- (Ca, Hf) co-substituted perovskite SrTiO₃ (4 Ca on Sr sites and 4 Hf on Ti sites per 8 formula units), one SQS supercell, lattice and ions fully relaxed: LDA (remark: not checked against measurements; the perovskite cell's tilts and polarity may come from its cation order) energy relative to 0.5 perovskite SrTiO3 + 0.5 perovskite CaHfO3 150.0 meV per formula unit
- amorphous SiO2 with 4.1 OH per nm², band of the symmetric C-H stretch of CH2 bonded to C and N (the higher in wavenumber of 2 such; one mode per cell) at the reacting site before the step (O)2Hf(NEtMe)2* + H2O → (O)2Hf(NEtMe)(OH)* + HNEtMe (earlier: Hf(NEtMe)4 binds at O-H and loses NEtMe as HNEtMe, then the grafted group loses NEtMe as HNEtMe to another O-H), 1.5 nm² cell: PBEsol (remark: not checked against measurements; one small patch, and a learned potential made the glass) infrared intensity (per cell, field normal to the surface) 2.0 km/mol
- reactant complex for gas-phase abstraction from MoO₂Br₂ by GeH₃ to give MoO₂Br and GeH₃Br, doublet spin state: ωB97X-D3(BJ) Mo-Br distance (bond that the reaction breaks) 2.43 Å, Mo-Br Mayer bond order (bond that the reaction breaks) 0.97, Ge-Br distance (bond that the reaction forms) 3.19 Å, Ge-Br Mayer bond order (bond that the reaction forms) 0.08
- inverse spinel Zn₂SnO₄ (P4₁22), Ce at the Sn position, using elemental reference phases for the atomic chemical potentials: r²SCAN with HSE06 band edges (remark: not checked against measurements) formation energy with Fermi level in mid gap -3.85 eV, most stable charge with Fermi level in mid gap 0.00 e